First-principles data

Al(iPr-amd)Cl adsorbed on Al-terminated NiAl(100), iPr-amd: N,N'-diisopropylacetamidinate | rev-vdW-DF2 | shortest bond from adsorbate Al to surface Al 2.49 Å | shortest bond from adsorbate C to surface Al 2.06 Å | shortest bond from adsorbate N to surface Al 2.02 Å | Al-C bond length within the adsorbate 2.50 Å | longest C-C bond length within the adsorbate 1.53 Å | Al-N bond length within the adsorbate 1.97 Å
Al(C2H5)2Cl adsorbed on the (10-11) facet of Ni2Al3 with Al as the terminating layer | rev-vdW-DF2 | shortest bond from adsorbate Al to surface Al 2.62 Å | shortest bond from adsorbate Cl to surface Al 2.34 Å | Al-C bond length within the adsorbate 1.99 Å | longest C-C bond length within the adsorbate 1.54 Å | Al-Cl bond length within the adsorbate 2.42 Å